Computed values

Q: What does r²SCAN give for LiScP₂O₇ (#4)?
A: The largest linear electro-optic coefficient is 1.88 pm/V, the maximum electro-optic figure of merit n³r is 8.20 pm/V and the max. EO figure of merit n³r/εr (εr parallel to the field) is 1.23 pm/V.